r²SCAN0 run on rhombohedral KBr₃ (R3̄m, rhombohedral) finished: computed band gap = 4.15 eV
SOGGA run on orthorhombic PdSiTe (Pca2₁, orthorhombic) finished: ΔEf = -0.38 eV/atom
MACE-MPA-0 (machine-learned potential) run on Ca2MoAgO6 (C2/m) finished: volume = 13.7 Å3/atom
MACE-MPA-0 (machine-learned potential) run on InAl4AsPSb3 (Cm) finished: ΔEf = -0.25 eV/atom
rVV10 run on triclinic C₁₄H₂₆PdO₆ (P1̄, triclinic) finished: ΔEf = -0.39 eV/atom
LDA run on tetragonal TiNi₂Pt (P4/mmm, tetragonal) finished: mean magnitude of the group velocity on the Fermi surface = 2.266 10⁵ m/s
AK13 run on monoclinic C₃₀H₁₈ (C2/c, monoclinic), under 2 GPa finished: harmonic mean of the directional hole effective masses = 1.859 m_e
MACE-MPA-0 (machine-learned potential) run on tetragonal LaSmBiO₂ (P4/mmm, tetragonal) finished: compression modulus = 52 GPa
PET-OMAD-S (machine-learned potential) run on MgPb2Sn2Te5 (R3m) (remark: without LO-TO splitting) finished: highest Γ-point phonon frequency = 202 cm-1
PBEsol run on tetragonal In₈O₈Te₃S (P4/mmm, tetragonal), using the Bi₈O₈Te₃S cell parameters finished: density of electronic states g(E) within roughly 0.4 eV on either side of the Fermi level = 0.275 states/eV per atom
r²SCAN+rVV10 run on trigonal PtGe₄ (P3₁21, trigonal) finished: ΔEf = -0.07 eV/atom
LDA run on hexagonal Nb₃Ag₂ (P6₃/mmc, hexagonal) (remark: doubtful: it includes the strain energy of another functional's geometry) finished: ΔEf = 0.81 eV/atom